Computed values

compound	case	functional	remark	distance between the antimony solute and its closest silicon neighbor [angstrom]	distance between the antimony solute and its closest molybdenum neighbor [angstrom]	distance between the antimony solute and its closest oxygen neighbor [angstrom]	net atomic charge of the Sb solute (Bader) [e]	Voronoi volume of the Sb solute [Å³]
substitutional Sb on the Si sublattice at the metastable tetragonal MoSi2(110)/O-terminated α-quartz SiO2(0001) coincidence interface	most favorable segregation site, 1 solute per 1.59 nm², supercell with 9:7 surface cells, rotation angle 19°, in-plane strains in SiO2 of 4.4% and 4%	r²SCAN	an idealized interface, with no sites tried inside the SiO2; the partner has distorted; the clean interface may be only metastable; the host has moments that may be an artifact	2.67	2.77	3.13	-0.05	21.7